formula & space group & case & theory & remark & ΔE_f (q = 0) at a hydrostatic volume change ΔV/V_0 = -1.5% [meV] & ΔE_f (q = 0) at a hydrostatic volume change ΔV/V_0 = +1.5% [meV] & change in defect formation energy at -2% biaxial strain in the (001) plane for charge state 0 [meV] & change in defect formation energy at +2% biaxial strain in the (001) plane for charge state 0 [meV] & formation energy relative to the unstrained crystal at -1% strain under [100] uniaxial stress, defect charge 0 [meV] & formation energy relative to the unstrained crystal at +1% strain under [100] uniaxial stress, defect charge 0 [meV] \\
\hline
ordered Hf0.5Zr0.5O2 & Pc & aluminum replacing zirconium complexed with fluorine replacing oxygen, ordered phase of the alloy, minimum-energy defect configuration at each q & HSE06 hybrid DFT & not checked against measurements & -44 & 24 & -137 & -24 & 24 & -40 \\